First-principles data

We ran ωB97M-V/SMD//B3LYP-D4 with 12 explicit outer waters plus a DLPNO-CCSD(T) correction found without them on the aqueous ionization of [Sn(HSO4)(H2O)4]⁺ to [Sn(SO4)(H2O)3] and H⁺ accompanied by H2O loss (ligand, in any protonation state: sulfate) (remark: the same calculation in ωB97M-V/SMD missed its lab check; the method's mean absolute error on like measurements is 1.9 log units) and found that its acid dissociation exponent at 25 °C is -2.7.
When migration of the He interstitial in IrO2 (space group No. 136) (rate-limiting transition state for 3D diffusion, He with 4 O and 3 Ir neighbors) is calculated with DFT (r2SCAN), the q_Bader(He) is -0.05 e and the Bader atomic volume of helium is 3.4 Å3.
When the aqueous cleavage of the Zr-O bond of Zr(OH)3-OZr(OH)3 (a cluster model of ZrO2) by water (helped by NH3) (3 further explicit waters, etchant at 1 mol/L, hydrolysis) is calculated with LC-ωPBE-D3(BJ)/SMD//B3LYP-D4 (remark: this method missed its lab check; the change with temperature is unreliable; rough, as its top isn't a saddle; the metal has fewer neighbors than in many solids, so may react far more easily than its film; the metal may hold too few waters; ωB97M-V's barriers on metals are below measured ones; forms with a further bridge, which can be much lower, were left out), the decadic logarithm of the Eyring–Polanyi rate per bond in s⁻¹ at 80 °C with etchant at 1 mol dm⁻³ is 6.1.
We ran PBEsol on HSE06 geometries on Y on Al's site next to Y on Al's site in wurtzite AlN (space group P63mc) (charge -1, spin 1/2, about Cs symmetry, nucleus: N with 4 Al at 1.87 to 1.94 Å, 3.64 Å from the atom with the most spin) and found that its a_iso(¹⁴N) is 24.6 MHz, its ¹⁴N anisotropic hyperfine constant b (A∥ = a + 2b) is 0.70 MHz and its spin-up minus spin-down electron count in the atom's Voronoi cell is 0.037 electrons.
We ran rev-vdW-DF2//r2SCAN+rVV10 on the reaction Ta(NMe2)5 → Ta(NMe2)4* + NMe2* (dissociative adsorption) on pristine anatase TiO2(101) (surface cell area 1.16 nm²) (remark: r2SCAN+rVV10 missed its lab check on barriers; a lower path may exist; crowded by its periodic images) and found that its barrier height referenced to the adsorbed state is 0.67 eV, its transition state energy with respect to the isolated reactants is -0.38 eV, its reverse barrier is 0.92 eV and its max(Ej − Ei) over all states i and later states j of the reaction path is 0.67 eV.
When one impact of a neutral 25 eV Ne atom on MoS2 (monolayer) (normal incidence, aimed 0.1 Å from the highest Mo atom, path passing 1.77 Å from one top S and 1.80 Å from another, slab at 0 K, depth below the host's highest atom (negative above)) is calculated with r2SCAN molecular dynamics (remark: one trajectory, not a mean), the distance of the incident particle from the nearest target atom 32.2 fs into the simulation is 2.06 Å, the distance of the incident particle from the nearest target atom 40.3 fs into the simulation is 2.61 Å, the distance of the incident particle from the nearest target atom 47.9 fs into the simulation is 3.01 Å and the distance of the incident particle from the nearest target atom 55.2 fs into the simulation is 3.36 Å.
We ran r2SCAN ΔSCF on HSE06 geometries on a Si atom (bonded to 3 O at 1.62 to 2.17 Å and 1 H at 1.64 Å; bonded to the added H; 0.2 Å into the amorphous SiO2 from the interface) at an O vacancy with added 2 H (charge -2; 0.1 Å into the amorphous SiO2 from the interface) in a stack of orthorhombic Hf0.5Zr0.5O2(100)/amorphous SiO2 stack (remark: atoms' shifts narrowly missed their lab check; one small model of the interface; the alloy is an ordered stand-in; the frozen core made Si's shifts 12% too large in test molecules) and found that its Si 2p binding energy shift with respect to the same atom without the defect is -2.43 eV.
When the reaction 134/5 CuAl(s) + [Cu(iPr-amd)]2(g) → 16/5 Cu9Al4(s) + 5/2 Al4C3(s) + 4 AlN(s) + 17/2 CH4(g) (iPr-amd: N,N'-diisopropylacetamidinate) is calculated with rev-vdW-DF2 (remark: this method missed its lab check, putting depositions too far uphill), the electronic energy change of the reaction, ΔE is -16.46 eV, the ΔrG at 200 °C, pi = 1 bar for every gas is -21.68 eV, the ΔrG at 300 °C, pi = 1 bar for every gas is -22.56 eV and the ΔrG at 400 °C, pi = 1 bar for every gas is -23.44 eV.
We ran r2SCAN+rVV10 on the band of the bend of OH bonded to two Al (the highest in wavenumber of 3 such; 6 modes per cell) at the reacting site before the step O-H* + HfBr4 → O-HfBr3* + HBr on hydroxylated α-Al2O3(0001) surface with 15.3 bridging OH groups per nm² (1.4 nm² supercell) (remark: such values missed their lab check in r2SCAN+rVV10) and found that its minimum harmonic wavenumber among the band's modes is 887 1/cm, its harmonic wavenumber of the highest mode in the band is 971 1/cm, its harmonic frequency ω seen with the IR field perpendicular to the surface plane is 934 1/cm and its harmonic vibrational frequency (E ∥ surface) is 921 1/cm.
When Na on Pb's site in PbZrO3 (space group Pbam) (on the 4h site with 8 O neighbours at a mean 2.73 Å) is calculated with hybrid DFT (HSE06) (remark: this charge state isn't settled), the d_min(Na–O), q = +3 is 2.49 Å, the off-center distance of the Na dopant, charge state +3 is 0.19 Å, the d_min(Na–O), q = -1 is 2.52 Å and the off-center distance of the Na dopant, charge state -1 is 0.09 Å.
We ran LAK on r2SCAN geometries on an O atom (bonded to 4 In at 2.15 to 2.28 Å) in amorphous In-Ga-Zn-O (In:Ga:Zn = 4:1:1) (quenched sample no. 6, free of defects) (remark: such values missed their lab check; a learned potential made the glass) and found that its ¹⁷O quadrupole coupling C_Q (eQV_zz/h) is -4.14 MHz.
We ran r2SCAN+rVV10 on the W_Hf defect near the amorphous HfO2/1L WSe2 interface (d = 2.7 Å from interface 1 into a-HfO2, local coordination 7 × O) (remark: one site in one model; includes a wider rearrangement of the stack; not converged with the cell's size; the same calculation in HSE06 missed its lab check) and found that its U_eff = E(q+1) + E(q−1) − 2E(q) at q = 0 is 0.62 eV.
When the recoil ejection of Ga from the surface of bare In0.5Ga0.5As(110) (kick along the outward normal to the Ga atom, which has 3 Ga-As bonds to the surface and lies 0.84 Å below the highest atom, 1.46 nm² cell at 0 K) is calculated with DFT (r2SCAN) (remark: not checked against measurements), the unrelaxed removal energy of neutral Ga (all atoms fixed) is 5.85 eV.
When the reaction SnH3* + H* → SnH2* + H2(g) (elimination from an adsorbed fragment; the group's H leaves with the other site's H) at the two atoms of one dimer (Ge-SnH3 and Ge-H) on 2×1-reconstructed Ge(001), otherwise H-terminated (surface cell area 2.56 nm²) is calculated with transition-state theory on HSE06-D3(BJ)//r2SCAN+rVV10 with a CCSD(T) cluster correction (remark: not checked against measurements), the base-10 logarithm of the barrier-crossing rate constant in s⁻¹ at 300 °C is -1.8, the base-10 logarithm of the barrier-crossing rate constant in s⁻¹ at 400 °C is 0.5 and the base-10 logarithm of the barrier-crossing rate constant in s⁻¹ at 500 °C is 2.3.
We ran HSE06 ΔSCF on r2SCAN+rVV10 geometries on a Cl atom (bonded to 2 Zn of the surface) of the adsorbed product of the step SiCl3* → SiCl2* + Cl* (earlier: Si2Cl6 dissociates at its bond to SiCl3; SiCl3 = trichlorosilyl) on clean (10-10) surface of wurtzite ZnO (coverage 0.75 × 10¹⁴ cm⁻²) (remark: not checked against measurements; the product may have lower forms) and found that its Cl 2p3/2 XPS chemical shift referenced to the Cl atom bonded to Si in the free Si2Cl6 molecule is -3.12 eV.
We ran DFT (r2SCAN) on an O atom (bonded to 2 In and 1 Zn; 3.30 Å from the defect) at interstitial H (charge +1; as a hydroxyl; nearest metals In at 2.7 Å, In at 2.8 Å, Zn at 2.8 Å, In at 2.9 Å and In at 3.1 Å) in amorphous In-Zn oxide (In:Zn = 2:1) (remark: such values missed their lab check; a learned potential made the glass) and found that its ¹⁷O quadrupole coupling C_Q (eQV_zz/h) is 4.54 MHz and its asymmetry ηQ of the quadrupole coupling tensor is 0.14.
We ran RPBE//rev-vdW-DF2 on the reaction Sc(acac)2* → Sc(CH3C(O)CHC(CH2)O)(acac)* + H* on Sc/Si-terminated ScSi(010) (axes c < a < b) (acac: acetylacetonate) (remark: this method puts whole depositions too far uphill) and found that its reaction energy for separately adsorbed reactants and products is -0.39 eV.
When tin impurity atoms dissolved in MoN (space group No. 62) (rich limits from the elemental reference phases or the onset of spontaneous vacancy formation, neglecting secondary compound phases) is calculated with PBEsol on r2SCAN geometries (remark: the same calculation in r2SCAN missed its lab check; the perfect host can distort, which makes this less sure; this route is in doubt), the activation energy for Mo-vacancy-mediated diffusion at equilibrium under Mo-rich conditions, referenced to the most stable site is 3.28 eV and the equilibrium Ea for Mo-vacancy-assisted diffusion from the ground-state site, N-rich is 2.21 eV.
When B diffusion along the Σ5 (001) twist grain boundary in bcc Mo is calculated with RPBE (remark: the same calculation in r2SCAN missed its lab check), the E_seg relative to the most stable bulk Mo site (negative = bound) is -3.17 eV.
When a single Co adatom on Ru(0001) with Pd in a quarter of its top layer is calculated with r2SCAN+rVV10 (remark: the added element's arrangement is assumed), the adatom–Ru bond length (shortest) at the most stable site is 2.41 Å, the height h at the preferred adsorption site, above the top atom of the clean surface is 1.58 Å, the Bader charge at the most stable site is 0.22 e and the adatom spin moment magnitude (Hirshfeld) at the preferred adsorption site is 2.18 μB.
We ran HSE06 on r2SCAN geometries on a Ga atom (bonded to 5 O; 3.55 Å from the defect) at an O vacancy (charge 0; the missing O was bonded to 4 Zn; nearest metals Zn at 1.5 Å, Zn at 1.6 Å, Zn at 1.9 Å, Zn at 2.2 Å and Zn at 3.1 Å) in amorphous Ga-Zn-O with Ga:Zn = 1:2 (remark: such values missed their lab check; a learned potential made the glass) and found that its C_Q(⁷¹Ga) is 22.7 MHz.
When the reactant complex of the gas-phase oxidative addition Ru(cod)(CO)2 + CH3OH → RuH(CH3O)(cod)(CO)2 (singlet; cod: 1,5-cyclooctadiene) is calculated with PW6B95-D3(BJ)//ωB97X-D3(BJ) (remark: not checked against measurements), the enthalpy relative to the separated reactants at 298 K is -29.0 kJ/mol.
When the band of the Hf-O stretch of OH bonded to two Hf (mixed with the bend of OH bonded to two Hf; antisymmetric Hf-O stretch of O bonded to four Hf; the lower in wavenumber of 2 such; one mode per cell) at the reacting site before the step O-H* + O-Hf(OH)3* → (O)2Hf(OH)2* + H2O (earlier: HfCl4 binds at O-H and loses Cl as HCl, then H2O replaces the grafted group's Cl with OH, releasing HCl (three times)) on hydroxylated monoclinic HfO2(-111), with 2.3 terminal OH and 2.3 bridging OH per nm² (1.3 nm² cell) is calculated with rev-vdW-DF2 (remark: such values missed their lab check in r2SCAN+rVV10; less sure, as it couples to atoms that were held), the harmonic wavenumber is 463 1/cm.
We ran PBEsol on r2SCAN geometries on Pt migration by the vacancy mechanism in RhSi (space group Pnma) (on Si's site, paired with a vacancy of Si, axes b < a < c) (remark: not checked against measurements; an upper bound; activation energies built on it missed their lab check) and found that its activation energy for migration in the [010] direction is 0.62 eV, its upper bound on the migration barrier for three-dimensional diffusion is 1.97 eV and its E_saddle,max (solute hops) − E_min (solute–vacancy pair) is 0.04 eV.
We ran DFT (r2SCAN) on an O atom (bonded to 3 Zn; to 4 Zn without the defect; 2.98 Å from the defect) at interstitial H (charge -1; as H on metal; nearest metals Zn at 1.6 Å, Zn at 1.7 Å, Zn at 2.4 Å, Zn at 2.5 Å and In at 3.1 Å) in amorphous In-Zn-O with In:Zn = 1:5 (remark: not checked against measurements; a learned potential made the glass; usually not the lowest form at this charge; without the cell's charged background, about 0.2 eV higher per unit of positive charge; with the core hole its sign may differ) and found that its initial-state O 1s core-level binding energy shift relative to the O average in the defect-free film is -1.16 eV and its initial-state chemical shift of the O 1s XPS binding energy from the same atom's defect-free value is -0.53 eV.
When the reaction Al(iPr-amd)(CH3)* → Al(CH3)* + iPr-amd* on Al-terminated Ni2Al3(10-11) (iPr-amd: N,N'-diisopropylacetamidinate) is calculated with rev-vdW-DF2 (remark: this method puts whole depositions too far uphill), the reaction energy for separately adsorbed reactants and products is -0.06 eV.
We ran r2SCAN+rVV10 on monoclinic P21/c Hf0.25Zr0.75O2 doped with 6.25% Ti on the cation sites (fully relaxed Zr23Hf7Ti2O64 supercell, one special quasi-random structure) and found that its mean Born effective charge on Ti atoms is 5.17 e, its mean Born effective charge on Zr atoms is 5.31 e, its mean Born effective charge on Hf atoms is 5.23 e and its mean Born effective charge on O atoms is -2.64 e.
When the reaction O-H* + Sn(tBu)(NMe2)3 → O-Sn(tBu)(NMe2)2* + HNMe2 (first ligand exchange) on hydroxylated rutile SnO2(110), with 4.7 terminal OH and 4.7 bridging OH per nm² (1.29 nm² cell) is calculated with HSE06-D3(BJ)//r2SCAN+rVV10 (remark: not checked against measurements; sensitive to the slab's thickness), the reactant adsorption energy (negative if bound) is -1.09 eV, the reaction energy after desorption of the gaseous product, relative to the separated reactants is -1.00 eV, the energy of the separated products relative to the separated reactants, at the best site found is -1.34 eV, the E_rxn with the gaseous product still adsorbed, relative to the separated reactants is -1.74 eV and the E_des of the gaseous product is 0.74 eV.
When Li on Ga's site at the threading screw (c-type) dislocation in GaN (space group P63mc) (Burgers vector [0001], line along [0001], lowest core structure found, one defect per 10.4 Å of line) is calculated with HSE06 on r2SCAN geometries (remark: not checked against measurements), the Fermi level above the bulk VBM at which the defect in the bulk changes between charge states -1 and -2 is 1.19 eV.
We ran r2SCAN+rVV10 on the Pt(111)/w-AlN(0001)/Pt(111) capacitor in short circuit (8 cation planes thick, fcc Pt strained to fit the film, abrupt single-domain model, with 1 N removed and 1 O added for each outermost cation at its top interface, polarized away from the top interface, at the interface that the polarization points toward) (remark: not checked against measurements; an electrode reconstructed) and found that its d_int (last cation plane of the film to first plane of the electrode) is 2.36 Å, its buckling of the interfacial electrode plane is 0.15 Å, its areal Bader charge density of the nearer half of the electrode is -6.92 e/nm², its average Bader charge of the film's outermost N atoms is -2.36 e and its height of the film's outermost N atom relative to its last cation plane is -0.62 Å.
We ran r2SCAN ΔSCF on an In atom (with a share of the trapped electrons; neighbours O at 2.12, 2.42 and 2.55 Å; H at 1.90 Å; nearest metal Ga at 2.74 Å; 1.69 Å from the defect) at an O vacancy with one H 2.4 Å away (charge -1; as H on metal; the missing O was bonded to 2 In, 1 Ga and 1 Zn; the metals nearest to the vacant site are In at 1.7 Å, Ga at 1.9 Å, Zn at 2.3 Å, In at 2.6 Å and Zn at 3.4 Å) in amorphous In-Ga-Zn oxide (In:Ga:Zn = 1:3:6) (remark: not checked against measurements; a learned potential made the glass; it may ionize in a larger cell; metals trap two of the electrons, and in HSE06 such forms are almost never as stable as charge +1; without the cell's charged background, about 0.2 eV higher per unit of positive charge) and found that its In 3d core-level binding energy shift relative to the In average in the defect-free film is -0.40 eV.
When oxygen vacancy in amorphous indium–gallium–zinc oxide (In:Ga:Zn atomic ratio 2:1:2) (27 sampled electron trap sites, EF at the CBM) is calculated with hybrid DFT (HSE06) (remark: a learned potential made the glass; not checked against measurements), the sites stable in the 0 charge state, as a share of all sites is 19 %.